Computed values

We ran GW (G₀W₀@r2SCAN) on Sr3Si2As4 (space group C2/c) and found that its calculated band gap is 1.85 eV. We ran HSE on Ca2NpS4 (calcium neptunium sulfide) (space group Pbam) and found that its calculated band gap is 2.45 eV. When CsRbSnTe3 (space group P-1) is calculated with HSE, the calculated band gap is 1.78 eV. We ran HSE on C10H16ClN (space group P21) and found that its calculated band gap is 5.43 eV.